Within TPSS, a neutral vanadium-on-iron antisite in PdFeV2 (P4/mmm, No. 123) (32-atom supercell, referenced to the pure elements) (remark: doubtful: it includes the strain energy of another functional's geometry) is found to have an E_f of 0.5 eV.